the (42-63) twin boundary in WC-type MoP; PBEsol (remark: not checked against measurements); σGB (grain boundary energy) 1.957 J/m²